SmZnAsO (P4/nmm) by r2SCAN meta-GGA => formation energy per atom -2.03 eV per atom
monoclinic Al7 Fe1 Mo8 O24 (#6) by r2SCAN+U => calculated E_gap with SO coupling 1.65 eV
trigonal Ga6 Se7 (#156) by r2SCAN+rVV10 => volume 24.1 Å3/atom
KPb5ScO12 (C2/m) by HSE06 hybrid DFT => calculated E_g 1.97 eV
tetragonal Al1 Ga3 N4 (#121) by r2SCAN meta-GGA => shear modulus μ 117 GPa, elastic modulus (E) 293 GPa
orthorhombic Be2 S1 Se1 (#26) by HSE06 hybrid DFT => net spin moment 0.00 μB/atom
orthorhombic Fe3 Mn1 N4 (#26) by r2SCAN meta-GGA => bulk modulus K 161 GPa
tetragonal Be4 Cd1 Po4 Te1 (#82) by r2SCAN meta-GGA => D_calc 6.87 g/cm^3, formation energy ΔE_cp relative to the most competing phases 30 meV/atom, crystal binding energy relative to isolated atoms 2.94 eV per atom